DFT results

At the r2SCAN+U level, CrAsO₄ (chromium arsenate) (Cmmm) shows a ⟨V_Bader⟩(Cr) of 7.4 Å^3, a ⟨V_Bader⟩(As) of 6.0 Å^3 and a ⟨V_Bader⟩(O) of 10.9 Å^3.
At the r2SCAN+rVV10 level, C₁₇H₁₆AgClN₂ (P-1) shows a ⟨V_Bader⟩(Ag) of 25.6 Å^3, a ⟨V_Bader⟩(C) of 10.9 Å^3, a ⟨V_Bader⟩(N) of 11.1 Å^3, a ⟨V_Bader⟩(H) of 6.3 Å^3 and a ⟨V_Bader⟩(Cl) of 30.6 Å^3.
At the DFT (r2SCAN) level, Ta3Nb2Mo (P21/m) shows a ⟨V_Bader⟩(Ta) of 17.6 Å^3, a ⟨V_Bader⟩(Nb) of 17.1 Å^3 and a ⟨V_Bader⟩(Mo) of 18.5 Å^3.
According to DFT (r2SCAN), Ti₃C₂S (P6₃/mmc) has a ⟨V_Bader⟩(Ti) of 8.4 Å^3, a ⟨V_Bader⟩(C) of 13.1 Å^3 and a ⟨V_Bader⟩(S) of 18.7 Å^3.